Simulation summary

α-TiCl3 in R-3, No. 148, nanosheet, 1 layer | PBE+D3(BJ) | heat of formation: -1.66 eV atom⁻¹